Simulation summary

1. bare tetragonal SrTiO3(001), SrO-ended, ordered monolayer of the amine C4H11N (R-NH2 → RNH2*, R = butyl): BEEF-vdW on rev-vdW-DF2 geometries (remark: not checked against measurements; a small difference, which magnifies errors) differential reaction energy per molecule from 3.30 to 4.95 molecules/nm² (negative = favorable) -1.0 eV
2. clean Ni(111), ordered monolayer of the carboxylic acid C13H26O2 (R-COOH → RCOO* + ½ H2, R = dodecyl): rev-vdW-DF2 (remark: not checked against measurements; a small difference, which magnifies errors) differential reaction energy per molecule from 3.85 to 4.81 molecules/nm² (negative = favorable) -1.8 eV, differential reaction energy per molecule from 4.81 to 5.50 molecules/nm² (negative = favorable) -1.4 eV
3. Co at the Σ9 (114)[1-10] symmetric tilt grain boundary in fcc Rh, substituting for Rh, 3.26 solute atoms per nm²: PBEsol + Landauer transport (remark: the same calculation in r2SCAN missed its lab check on pure metals' clean boundaries; the functionals differ widely on the added resistance; what a magnetic solute adds depends strongly on the functional; may not be converged) solute-induced increase in specific grain boundary resistance 0.037 fΩ m², resistance-area product 0.456 fΩ m², mean electron reflectivity 51.8 %, specific Landauer conductance (per unit area) 1.136 ×10¹⁵ S/m²
4. the reaction SiH3CH3* → SiH2CH3* + H* on Si-terminated NbSi2(10-12) precovered with 5.2 I per nm², 1.53 nm² cell: optB88-vdW//rev-vdW-DF2 (remark: the same calculation in rev-vdW-DF2 missed its lab check on clean surfaces' barriers; the surface itself rearranges; the layer rearranges into a higher form than its reference, and a lower one may exist; it binds differently on the clean surface) transition-state energy relative to that on the clean surface, both referenced to the gas phase 0.35 eV
5. ordered In0.25Al0.75As (P-43m, no. 215), Hf_Al defect, ordered phase of the alloy: DD-RSH-CAM (remark: spin-orbit coupling matters here, and is left out; less sure for a partly filled d or f shell; this method missed its lab check) (0/+1) defect level above the top of the valence band 1.68 eV, (0/+1) defect level below the bottom of the conduction band 0.58 eV
6. hexagonal BN, H_i-Be_B pair, at the measured lattice, charge 0, atom: N with 2 B at 1.40 to 1.41 Å and 1 Be at 1.54 Å, 1.5 Å from the defect: PBEsol ΔSCF on r²SCAN geometries (remark: such values missed their lab check) ΔBE(N 1s) vs. defect-free bulk -1.34 eV
7. hydroxylated (0001) surface of hexagonal La2O3 with 10.0 OH groups per nm², Al atom (in C3H7AlO; bonded to O, and to 3 O of the surface) of the adsorbed product of the step O-H* + O-AlMe(OiPr)* → (O)2Al(OiPr)* + CH4 (earlier: AlMe2(OiPr) monomer binds at O-H and loses Me as CH4), areal coverage of 0.83 per square nanometer: PBEsol ΔSCF on r²SCAN+rVV10 geometries (remark: not checked against measurements; one of several forms of this termination; the surface is metastable, as it has a lower form; the product may have lower forms; a little less sure, as it converged slowly) Al 2p3/2 core-electron binding energy shift (ΔCEBE) from Al attached to O and 2 C in gaseous (CH3)2AlOCH(CH3)2 -2.91 eV
8. the reaction CH2NH2* → CH2NH* + H* on Al-terminated NiAl(100): rev-vdW-DF2 (remark: this method missed its lab check) barrier height from the adsorbed reactant to the transition state 0.93 eV
9. TiN(111), with a full layer of O in the places of the next N, one impact of a neutral 25 eV Ar atom, incident along the normal, on a line that passes 0.46 Å from O 0.9 Å above the top and 1.34 Å from Ti at the top, slab at 0 K, depths below the host's highest atom, negative above it: r²SCAN molecular dynamics (remark: one trajectory, not a mean) total kinetic energy of the slab atoms after 1.2 fs 0.00 eV, total kinetic energy of the slab atoms after 7.1 fs 0.00 eV, total kinetic energy of the slab atoms after 13 fs 0.07 eV, total kinetic energy of the slab atoms after 20.4 fs 2.63 eV, total kinetic energy of the slab atoms after 23.1 fs 5.57 eV, total kinetic energy of the slab atoms after 32.2 fs 11.26 eV
10. amorphous oxide of Ga and Zn in the atomic ratio 1:5, Zn atom (bonded to 5 O; 3.24 Å from the defect) at interstitial H (charge -1; as a hydroxyl; nearest metals Zn at 2.4 Å, Zn at 2.6 Å, Zn at 2.7 Å, Zn at 2.7 Å and Zn at 2.7 Å): r2SCAN (remark: not checked against measurements; a learned potential made the glass; metals trap two of the electrons, and in HSE06 such forms are almost never as stable as charge +1; includes a lasting rearrangement of the glass; without the cell's charged background, about 0.2 eV higher per unit of positive charge; with the core hole its sign may differ) initial-state Zn 1s core-level shift (CLS) from the mean Zn binding energy in the defect-free film -0.60 eV, initial-state Zn 1s core-level binding energy shift relative to the same atom in the defect-free structure -0.32 eV
11. CH3OH* → CH3* + OH* on the Si-terminated ZrSi2(021) surface (c < a < b): RPBE//rev-vdW-DF2 (remark: a lower path, on which other bonds change too, may exist) barrier height from the adsorbed reactant to the transition state 1.39 eV, apparent activation energy relative to the gas-phase reactant 1.21 eV
12. SiO2 on the {0001} faces of 4H-SiC (structural model 4), regular C-C bond with added 2 F (charge -2; 0.2 Å into the amorphous SiO2 from the interface at the Si face (0001) of 4H-SiC; nearest its centre are H at 0.6 Å, C at 1.2 Å and F at 1.4 Å) in a stack: PBEsol on HSE06 geometries (remark: atoms' shifts narrowly missed their lab check; one small model of the interface; the passivant doesn't stay bonded at the defect) defect-induced initial-state O 1s core-level shift for one atom 5.1 Å from the defect center -1.86 eV
13. hydroxylated α-Al2O3(0001), with 15.3 bridging OH per nm², band of the O-H stretch of hydrogen-bonded OH bonded to three Al (one mode per cell) at the reacting site after the step O-SiMe3* + AlMe3 → O-AlMe2* + SiMe4 (earlier: SiMe3(NMe2) binds at O-H and loses NMe2 as HNMe2), 1.4 nm² cell: r²SCAN+rVV10 (remark: such values missed their lab check in r2SCAN+rVV10; the product may have lower forms) band position (harmonic approximation) 3257 cm^-1, ω_harm (D in place of H) 2372 cm^-1
14. hydroxylated m-HfO2(-111) (2.3 terminal OH nm⁻², 2.3 bridging OH nm⁻²), reaction O-AlMeCl* + H2O → O-AlCl(OH)* + CH4 (co-reactant's ligand exchange; following O-H* + AlMe2Cl → O-AlMeCl* + CH4; the grafted Al is bonded to one O and one OH of the surface), 1.31 nm² supercell: RPBE//r²SCAN+rVV10 (remark: r2SCAN+rVV10 missed its lab check on barriers; a higher saddle may lie on the way; a lower path may exist; the barrier may be largely the molecule's release from another site) ΔE‡ (from the adsorbed state) 1.56 eV, energy of the transition state above the separated reactants 0.84 eV, activation energy of the reverse reaction starting from the adsorbed products 1.97 eV
15. GaP, O_P-N_P pair, charge 0, spin 1/2, about Cs symmetry, nucleus: O with 3 Ga at 1.98 to 2.00 Å, part of the defect, 3.08 Å from the atom with the most spin: r²SCAN on HSE06 geometries ¹⁷O quadrupolar coupling constant CQ 6.77 MHz, Voronoi atomic spin population ρ 0.073 electrons
16. bare rutile SnO2(110), ordered monolayer of the alcohol C4H10O (R-OH → RO* + H*, R = butyl, H* on a surface anion), 4.66 molecules per nm², 2 per cell: rev-vdW-DF2 (remark: this kind of calculation missed its lab check; sensitive to the slab's thickness; such tilts were far too large; protons moved, so the layer isn't quite the equation's product) tail tilt ⟨θ⟩ from the surface normal 27 degrees
17. reaction MoCp(CO)2(NO)* → Mo(cyclo[CCHCHCHCH])(CO)2(NO)* + H* on Mo(321) precovered with 6.6 CO per nm², supercell area of 1.67 nm²: optB88-vdW//rev-vdW-DF2 (remark: the same calculation in rev-vdW-DF2 missed its lab check on clean surfaces' barriers) barrier height from the adsorbed reactant to the transition state 1.77 eV, apparent activation energy relative to the gas-phase reactant -2.96 eV, transition-state energy relative to that on the clean surface, both referenced to the gas phase 1.78 eV
18. SiO2 (P41212, no. 92), tetragonal α-cristobalite, [010] shear on (001) planes, relaxed in all other stresses: r2SCAN interatomic distance of the most elongated Si-O neighbor pair at 0% applied shear strain 1.614 Å, interatomic distance of the most elongated Si-O neighbor pair at 1.4% applied shear strain 1.616 Å, interatomic distance of the most elongated Si-O neighbor pair at 2.4% applied shear strain 1.619 Å, interatomic distance of the most elongated Si-O neighbor pair at 3% applied shear strain 1.620 Å, interatomic distance of the most elongated Si-O neighbor pair at 3.5% applied shear strain 1.621 Å, interatomic distance of the most elongated Si-O neighbor pair at 4.4% applied shear strain 1.622 Å
19. HfZrO4 (Pc), Ta on Hf's site, polar orthorhombic phase, Hf and Zr in alternate (001) planes, charge -1, spin 1, about C1 symmetry, nucleus: Zr with 7 O at 2.05 to 2.33 Å, 3.36 Å from the atom with the most spin: r²SCAN on HSE06 geometries Voronoi atomic spin population ρ 0.050 electrons
20. GaAs, Va_As-Ga_As pair, ground-state structure at each charge state q: HSE06 lowest principal value of the defect elastic dipole, q = +1, Fermi energy at the valence-band maximum (expansion positive) 7.3 eV, intermediate principal value of the elastic dipole tensor (positive = expansive) for charge state +1, Fermi level at the VBM 12.3 eV, largest principal value of the elastic dipole tensor in charge state +1 with the Fermi level at the VBM (positive for lattice expansion) 13.1 eV
21. Si-substituted InSb (F-43m, 3.12% Si occupancy on the Sb site, 4.5×10²⁰ cm⁻³), non-SOC calculation, ordered array of charge-neutral dopants, undoped r2SCAN+rVV10 cell parameters: LAK on r²SCAN geometries (remark: not checked against measurements) rms hole–impurity matrix element times supercell volume at momentum transfer 0.48 Å⁻¹, 0.25 eV from the band edge 29 eV Å³
22. clean Ir(111), surface Ir atom (bonded to H and 9 Ir; level with the adsorbate-free surface's top heavy atom; one of 3 alike) beside reacted SiH2(NMe2)2 (split into C4H12N2Si (on Ir) and 2 × H (on Ir)), areal coverage of 0.98 per square nanometer: r²SCAN ΔSCF on r²SCAN+rVV10 geometries (remark: its lab check passed, but had no case like this; other products may be lower) Ir 4f7/2 BE (vs. EF, one-point calibration to experiment) 60.36 eV, Ir 4f7/2 CLS relative to the substrate component -0.45 eV, initial-state component of the Ir 4f7/2 binding energy shift with respect to the substrate line -0.47 eV, Ir 4f7/2 XPS shift due to final-state effects, measured from the substrate's own peak 0.02 eV
23. amorphous InGaZnO4 slab bearing 6.9 OH per square nanometer of surface, band of the Ga-O stretch of OH bonded to Ga (mixed with the bend of OH bonded to two Zn; the lower in wavenumber of 2 such; 2 modes per cell) at the reacting site before the step O-H* + HfCl4 → O-HfCl3* + HCl, 1.2 nm² surface cell: rev-vdW-DF2 (remark: such values missed their lab check in r2SCAN+rVV10; one small patch, and a learned potential made the glass) harmonic vibrational frequency (intensity-weighted average) 630 cm^-1
24. solid V(C8H7F3NO2)3 (C8H7F3NO2 has SMILES Cc1nc(C=C([O-])C(F)(F)F)oc1C), molecular solid, space group: P21/c, formula units per primitive cell: 4: rev-vdW-DF2 density ρ 1.657 g/cm³, unit-cell length along the unique axis 17.121 Å
25. gaseous BMe2(CH2tBu), name: dimethyl(neopentyl)borane: binary-encounter-Bethe (BEB) theory on G0W0 levels//ωB97X-D3(BJ) (remark: not checked against measurements) electron energy at the peak of the ionisation cross section 72 eV
26. the reaction SiIOCH(CH2N(CH3)2)(CH3)* → SiOCH(CH2N(CH3)2)(CH3)* + I* on Ni/Si-terminated NiSi(010) (axes b < a < c): rev-vdW-DF2 transition-state Si–I bond length for the bond being broken 2.96 Å, TS imaginary mode frequency with a frozen slab (absolute value) 127 cm^-1, net QTAIM charge on the adsorbate in the transition state -0.36 e, zero-point energy correction to the forward activation energy 0.00 eV
27. amorphous oxide of Ga and Zn in the atomic ratio 5:1, O atom (bonded to 3 Ga at 1.87 to 1.91 Å), pristine structure from quench run 4: LAK on r²SCAN geometries (remark: such values missed their lab check; a learned potential made the glass) electric quadrupole coupling constant C_Q of the O-17 nucleus 5.31 MHz
28. AlN(0001) with 3/4 ML of F (1 ML = one per top-layer Al atom), surface F atom (bonded to Al, and to Al of the adsorbate; 0.1 Å below the adsorbate-free surface's top heavy atom; one of 2 alike) beside intact adsorbed AlCl3, areal coverage of 1.00 per square nanometer: r²SCAN on r²SCAN+rVV10 geometries (remark: the slab has an unscreened polarization field; partly dissociated, with a bond stretched by over 18%; at best metastable, as a reacted form is lower; a bond of the surface opens) initial-state Bader charge of F (no core hole) -0.89 e, atoms-in-molecules (AIM) charge on F with the core vacancy present and its charge counted -0.08 e
29. overall reaction 10 TiF4(g) + 12 SiHCl3(g) → TiSi2(s) + 9 TiCl4(g) + 10 SiF4(g) + 6 H2(g): ωB97M-V with measured sublimation enthalpies and rev-vdW-DF2's formation energy of the solid (remark: this method missed its lab check) ΔH_298K for the reaction -10.67 eV
30. OOH on Ru(0001) with 5.9 preadsorbed C2H5 per nm², supercell area of 1.02 nm²: RPBE//rev-vdW-DF2 (remark: the same calculation in rev-vdW-DF2 missed its lab check on clean surfaces; an adsorbed state may be short-lived; a bond is so stretched that an adsorbate may be little more than its pieces; includes a transfer of charge that depends on the cell, and is probably overstated) change in adsorbate binding energy from the clean surface (positive = weakened, negative = strengthened) 0.97 eV
31. Hf0.5Zr0.5O2:Y,F (Pbcn, Y cation fraction 3.12%, F anion fraction 1.56%), cell and ions relaxed to zero stress, single Zr16Hf15YO63F SQS cell: r²SCAN+rVV10 (remark: not checked against measurements) shortest pseudocubic lattice parameter 4.975 Å, length of the middle pseudocubic axis 5.207 Å, longest pseudocubic lattice parameter 5.677 Å
32. amorphous In-Ga-Zn-O (In:Ga:Zn = 2:1:1), O atom (bonded to 3 In and 1 Zn; 2.75 Å from the defect) at an O vacancy (charge +2; the missing O was bonded to 2 In and 1 Ga; nearest metals In at 2.0 Å, In at 2.3 Å, Ga at 2.5 Å, In at 3.1 Å and In at 3.4 Å): HSE06 on r²SCAN geometries (remark: such values missed their lab check; a learned potential made the glass; includes a lasting rearrangement of the glass) electric quadrupole coupling constant C_Q of the O-17 nucleus -1.88 MHz